First-principles data

evGW0@PBEsol run on HfS5SeZr2 (space group Cm, #8) finished: calculated VBM–CBM gap = 1.74 eV
LDA run on CaO2 (space group Pna2_1, #33) finished: calculated VBM–CBM gap = 3.40 eV
PBEsol run on INTh (space group P4/nmm, #129) finished: calculated VBM–CBM gap = 2.56 eV
HSE06 run on Hf2IrO8V (space group Cmm2, #35) finished: calculated VBM–CBM gap = 1.07 eV
HSE06 run on Mg4Se3Te (space group Cm), +1% uniaxial strain along [010], other dimensions held finished: calculated VBM–CBM gap = 2.94 eV
RS-DDH run on Cd2SeTe (space group I-42d, #122), at 1 GPa finished: calculated VBM–CBM gap = 1.48 eV
PBEsol+D3 run on Al2Ca3Te6 (space group R3, #146), -2% biaxial strain in the (0001) plane finished: calculated VBM–CBM gap = 1.22 eV
HSE06 run on Mg2ScY3 (space group P4/mmm, #123), +3% uniaxial strain along [100] finished: calculated VBM–CBM gap = 0.00 eV
LDA run on GeHfO7SiSn (space group P1, #1), -2.4% uniaxial strain along [001] finished: calculated VBM–CBM gap = 2.95 eV
HSE06 run on Sb3SiTi2 (space group P-4m2, #115) finished: calculated VBM–CBM gap = 0.00 eV
DSH run on AsB2Sb (space group P-4m2, #115) finished: calculated VBM–CBM gap = 1.38 eV
r²SCAN run on Au2Ca2PSb (space group P3m1, #156), at 2 GPa finished: calculated VBM–CBM gap = 0.00 eV
HSE06 run on AsO6Ra2Y (space group Fm-3m, #225) finished: calculated VBM–CBM gap = 5.05 eV
HSE12 run on Al3Au2Sr (space group P6/mmm, #191) finished: calculated VBM–CBM gap = 0.00 eV
HSE06@PBE run on AlInN2 (space group P3m1, #156) finished: calculated VBM–CBM gap = 2.05 eV [measured: Al0.5In0.5N (alloy, wurtzite, P63mc): optical gap 2.56 eV (film, sputtered on sapphire, degenerate n-type 10^20-10^21 cm-3, Burstein-Moss shifted)]
evGW0@PBEsol run on Be2SSe (space group P-4m2, #115) finished: calculated VBM–CBM gap = 3.80 eV